Crystal & Symmetry & Case & Theory & E$_{strain}$ [meV per atom] & Shear stress [GPa] \\
\hline
Fe4Co3Ni & Cmmm & +1.5% shear strain between [100] and [010] & EAM (force field) & 0.982 & 1.839 \\